DFT results

Calculations on a free-standing (001) film of 6 cation layers cut from antipolar orthorhombic (Pbca) HfO2 (indexed on a 10.0 × 5.2 × 5.0 Å cell, bare, doped with 2 N for O and 1 O vacancy per 52 Å² cell, dopants in the second cation layer) with one-shot HSE06 on r2SCAN+rVV10 orbitals and geometries (remark: not checked against measurements; includes a move of the O vacancy to the surface) yield an energy to dissolve nitrogen, consuming NH3 and producing H2O of 2.335 eV per N. With PBEsol on r2SCAN+rVV10 geometries, we obtain for a free-standing (100) film of 6 cation layers cut from polar orthorhombic (Pca21) Hf0.5Zr0.5O2 (polar axis c, Hf and Zr in alternate planes, 1×2 cell, bare, doped with 1 N for O and 1 F for O per 51 Å² cell, dopants in the outermost cation layer at the face with the lower vacuum level before doping) (remark: not checked against measurements; the doped film is only metastable) an E_sol(N), HF and NH3 consumed, H2O released of 0.985 eV per N and a change in the vacuum-level step ΔE_vac due to doping (high-E_vac minus low-E_vac surface, labeled before doping) of 0.36 eV. Calculations on a free-standing (110) film of 6 cation layers cut from rutile (P42/mnm) SnO2 (2×1 cell, bare, doped with 2 N for O and 1 O vacancy per 43 Å² cell, dopants in the middle layers) with PBEsol on r2SCAN+rVV10 geometries (remark: not checked against measurements) yield an energy to dissolve nitrogen, consuming NH3 and producing H2O of 2.620 eV per N and an unsigned change in vacuum-level step relative to the undoped film of 0.02 eV. Calculations on a freestanding ZrO2 membrane with (001) faces and 6 cation layers, derived from the antipolar orthorhombic Pbca polymorph (indexed on a 10.1 × 5.3 × 5.1 Å cell, bare, doped with 2 N for O and 1 O vacancy per 53 Å² cell, dopants in the middle layers) with r2SCAN+rVV10 (remark: not checked against measurements; the doped film is only metastable; includes a rearrangement of a face) yield an energy to dissolve nitrogen, consuming NH3 and producing H2O of 3.128 eV per N and an unsigned change in vacuum-level step relative to the undoped film of 0.76 eV. Calculations on a free-standing (101)-oriented anatase TiO2 film (I41/amd, 6 cation layers thick) (2×1 cell, bare, doped with 2 N for O and 1 O vacancy per 39 Å² cell, dopants in the middle layers) with r2SCAN+rVV10 (remark: not checked against measurements) yield an energy to dissolve nitrogen, consuming NH3 and producing H2O of 2.719 eV per N and an unsigned change in vacuum-level step relative to the undoped film of 0.05 eV.